{"formula": "beta-Ga2O3", "sg": "C2/m", "case": "C on O's site next to interstitial Ga, in its lowest form at each charge", "xc": "hybrid DFT (HSE06)", "remark": "not checked against measurements", "relaxation volume (charge +3, Fermi level at the valence band top) [Å³]": 21.2, "relaxation volume (charge +3, Fermi level at the conduction band bottom) [Å³]": 43.4, "slope of the formation energy with tensile biaxial strain in the (001) plane (charge +3, Fermi level at the valence band top) [meV/%]": -450, "slope of the formation energy with tensile strain under uniaxial stress along [100] (charge +3, Fermi level at the valence band top) [meV/%]": -145}